r²SCAN+rVV10 run on Fm-3m SrTe(100) on Fm-3m BaSe(100), fit 2 finished: work of interfacial separation = 0.320 J m⁻², minimum interfacial distance = 3.37 Å, interface dipole potential = 0.296 eV
r²SCAN+rVV10 run on Fm-3m Ni(100) on R-3c Al2O3(01-12), fit 2 (remark: this method failed a lab check: work of separation) finished: work of interfacial separation = 1.87 J m⁻²
r²SCAN+rVV10 run on trigonal ZrSe2(0001) on top of trigonal HfSe2(0001) finished: work of interfacial separation = 0.327 J m⁻², minimum interfacial distance = 3.73 Å, interface dipole potential = 0.0389 eV
r²SCAN+rVV10 run on cubic NiAl(110) on top of hexagonal Hf(0001), fit 2 finished: work of interfacial separation = 3.88 J m⁻², minimum interfacial distance = 2.52 Å, junction contact potential = 0.218 eV
r²SCAN+rVV10 run on hexagonal Al5C3N(0001) on top of cubic InP(110) finished: work of interfacial separation = 0.506 J m⁻², minimum interfacial distance = 2.50 Å, interface dipole potential = -0.592 eV
r²SCAN+rVV10 run on R-3m PtCoO2(0001) on R-3m Bi2GeTe4(0001) (remark: this method failed a lab check: work of separation) finished: work of interfacial separation = 2.51 J m⁻²
r²SCAN+rVV10 run on cubic TiN(100) on top of cubic ScAl3(100), fit 2 finished: work of interfacial separation = 1.52 J m⁻², minimum interfacial distance = 2.11 Å, junction contact potential = -0.916 eV
r²SCAN+rVV10 run on cubic RbF(100) on top of tetragonal HfO2(100), fit 2 finished: work of interfacial separation = 0.925 J m⁻², minimum interfacial distance = 2.10 Å, interface dipole potential = -2.73 eV